First-principles data

Compound; Symmetry; Functional; Centre of the most intense infrared absorption band [cm⁻¹]; Maximum IR mode intensity [km/mol]; Total intensity of the IR-active modes [km/mol]; Frequency of the highest polar LO mode [cm⁻¹]
Ca₄Sb₂Te; I4̄2d, #122; r²SCAN+rVV10 and r²SCAN; 155; 785; 2193; 216
InGa₃As₄; P4̄3m, #215; r²SCAN+rVV10 and r²SCAN; 255; 1425; 1583; 276
LaTiSiO₅; C2/c, #15; r²SCAN+U and HSE06; 574; 1556; 7746; 982
layered monoclinic GeSe₂; -; r²SCAN+rVV10 and r²SCAN; 249; 132; 422; 335
K₆MnS₄; P6₃mc, #186; r²SCAN+rVV10 and HSE06; 183; 566; 2045; 296
Ca₂Sb₂S₅; P2₁/c, #14; r²SCAN+rVV10 and r²SCAN; 240; 702; 4236; 355
Ba₅HfN₄F₂; Amm2, #38; r2SCAN meta-GGA; 500; 1603; 10324; 655
columbite CoNb₂O₆; -; r²SCAN+U and HSE06; 664; 1783; 12075; 879
Ba₆Nb₂O₁₁; P1, #1; r2SCAN meta-GGA; 547; 1365; 18679; 756
BaNbO2N; P4mm; r2SCAN meta-GGA; 187; 2938; 7619; 922
La2Cu2O5; Pbam; PBEsol+U; 602; 814; 6806; 645
Ge₂SiSe₄; P2₁/c, #14; r²SCAN+rVV10 and r²SCAN; 86; 366; 2069; 449
CaNiF₅; C2/c, #15; r²SCAN+U and HSE06; 639; 552; 1999; 735
Ba₂HfSnO₆; Fm3̄m, #225; r2SCAN meta-GGA; 580; 3222; 9521; 698
BaGa₂Ge₂O₈; C2/c, #15; r2SCAN meta-GGA; 771; 1368; 7159; 931
Nb₂O₅; C2, #5; r2SCAN meta-GGA; 409; 2908; 9555; 834